First-principles data

According to DFT-LDA, Al4SnSiTe2 (I-4) (remark: doubtful: it includes the strain energy of another functional's geometry) has a mixing energy relative to Al₂SiTe and Al₂SnTe in the I4̄2d structure of 6.306 meV per atom.